formula & symmetry & theory & volume [Å³/atom] \\
\hline
V2SnBr6 & P-1 & r2SCAN+rVV10 & 28.9 \\